Computed values

Within r2SCAN, SrAg2SnS4 (I222) is found to have a max. phonon frequency of 371 cm-1, a highest zone-center longitudinal optical phonon frequency of 371 cm-1, a phonon band center of 157 cm-1, a Debye temperature from the mean phonon frequency of 301 K, a width of the widest forbidden frequency range between phonon bands of 54 cm-1 and a zero-point energy correction of 29.2 meV per atom.
K4Ru2OCl10 (I4/mmm) was studied in r2SCAN and r2SCAN+rVV10, where its ε_s equals 7.
Within r2SCAN, Ca2Hf3O8 (C2/m) is found to have an ε_s of 15.
Mg3NiO4 (Pm-3m) (calculated at 300 K) was studied in r2SCAN+U, where its upper cut-off frequency enclosing 50% of the integrated spectral thermal conductivity κ(ω) for 100 nm grains equals 199 cm-1 and its upper cut-off frequency enclosing 90% of the integrated spectral thermal conductivity κ(ω) for 100 nm grains equals 408 cm-1.
Within r2SCAN+rVV10, NbO2I (Pnma) (calculated at 300 K) is found to have a phonon thermal conductivity (κ_ph) of 8.0 W/(m K), a phonon thermal conductivity of the isotopically pure crystal of 8.1 W/(m K), a polycrystalline lattice thermal conductivity (100 nm grain size) of 5.8 W/(m K), a thermal diffusivity due to phonons of 4.6 mm²/s, a constant-volume heat capacity of 1.74 MJ/(m³ K) and a heat-capacity-weighted phonon–phonon linewidth in per cent of frequency of 1.6.
Within r2SCAN, CaNiGa2 (Cmcm) is found to have an a-axis plasma energy of 5.2 eV, a plasma frequency along the b axis of 3.9 eV and a plasma frequency ω_p along c of 5.8 eV.
CsGa3(SeO3)2F6 (P6_3mc) was studied in r2SCAN (remark: without LO-TO splitting), where its highest optical phonon frequency at Γ equals 886 cm-1.
ZrMoO4 (I4_1/amd) was studied in r2SCAN+U, where its E above hull equals 46 meV per atom and its ρ_calc equals 6.60 g cm⁻³.
Bi7O5F11 (C2) was studied in r2SCAN, where its C44 equals 24.8 GPa, its C55 equals 37.1 GPa, its C66 equals 24.1 GPa, its C15 equals 6.9 GPa, its C25 equals -0.8 GPa and its C35 equals 0.4 GPa.
Holes in BaSrZnP2 (Cmc21) was studied in r2SCAN + SOC (remark: The undoped crystal's own electrons and holes change the coefficient by 10 μV/K or more up to 10¹⁸ per cm³ at 900 K, and the second set's often at heavier doping and lower temperature too. Those values hang on the gap, and on giving electrons and holes the same relaxation time. r2SCAN usually makes a gap too narrow. HSE06 gives these bands a gap of 1.28 eV), where its thermopower S with 1e+18 carriers/cm³ at 900 K equals 551 uV/K, its thermopower S with 1e+19 carriers/cm³ at 900 K equals 445 uV/K, its thermopower S with 1e+20 carriers/cm³ at 900 K equals 262 uV/K and its thermopower S with 1e+21 carriers/cm³ at 900 K equals 114 uV/K.
Ag2CuAsS4 (I-4) was studied in HSE06 + SOC, where its 900 K conductivity-to-relaxation-time ratio (undoped) equals 0.0020 ×10¹⁸ per Ω m s.
Sr2CuGaO3S (P4/nmm) was studied in r2SCAN + SOC (remark: The undoped crystal's own electrons and holes change the coefficient by 10 μV/K or more up to 10¹⁸ per cm³ at 900 K, and the second set's often at heavier doping and lower temperature too. Those values hang on the gap, and on giving electrons and holes the same relaxation time. r2SCAN usually makes a gap too narrow. HSE06 gives these bands a gap of 2.05 eV), where its undoped Seebeck coefficient at 600 K in the density-of-states scattering model equals -979 uV/K and its undoped Seebeck coefficient at 900 K in the density-of-states scattering model equals -661 uV/K.
PbFeO(BO3) (Pnma) (calculated at 600 K) was studied in r2SCAN+U, where its single-grain lattice thermal conductivity κ_l (a axis, 100 nm grain) equals 1.0 W/(m K), its intragrain lattice thermal conductivity along b for a grain size of 100 nm equals 1.9 W/(m K) and its phonon thermal conductivity in the c direction inside one 100 nm grain equals 1.4 W/(m K).
Within r2SCAN + SOC, CB electrons in GaAl3Sb4 (P-43m) (remark: The undoped crystal's own electrons and holes change the coefficient by 10 μV/K or more up to 10¹⁸ per cm³ at 900 K, and the second set's often at heavier doping and lower temperature too. Those values hang on the gap, and on giving electrons and holes the same relaxation time. r2SCAN usually makes a gap too narrow. HSE06 gives these bands a gap of 0.90 eV) is found to have a thermopower S with 1e+18 carriers/cm³ at 900 K of -310 uV/K, a thermopower S with 1e+19 carriers/cm³ at 900 K of -238 uV/K and a thermopower S with 1e+20 carriers/cm³ at 900 K of -128 uV/K.
Ge2Sb2Se5 (P-3m1) was studied in HSE06 + SOC, where its Seebeck tensor component S_aa at 300 K without doping equals 38 uV/K, its Seebeck tensor component S_aa at 600 K without doping equals 9 uV/K, its Seebeck tensor component S_aa at 900 K without doping equals -17 uV/K, its intrinsic c-axis thermopower at 300 K equals -66 uV/K, its intrinsic c-axis thermopower at 600 K equals -71 uV/K and its intrinsic c-axis thermopower at 900 K equals -55 uV/K.
Positive charge carriers (holes) in black elemental phosphorus (Cmce) was studied in r2SCAN + SOC (remark: The undoped crystal's own electrons and holes change the coefficient by 10 μV/K or more up to 10¹⁹ per cm³ at 300 K, up to 10¹⁹ at 600 K and up to 10²⁰ at 900 K, and the second set's often at heavier doping and lower temperature too. Those values, of which some even have their sign reversed, hang on the gap, and on giving electrons and holes the same relaxation time. r2SCAN can close a real gap. HSE06 gives these bands a gap of 0.41 eV), where its (S²σ/τ)_max at T = 300 K subject to abs(S) ≥ 100 μV/K equals 2.0 ×10¹⁰ W/(m K² s), its (S²σ/τ)_max at T = 600 K subject to abs(S) ≥ 100 μV/K equals 5.5 ×10¹⁰ W/(m K² s) and its (S²σ/τ)_max at T = 900 K subject to abs(S) ≥ 100 μV/K equals 10 ×10¹⁰ W/(m K² s).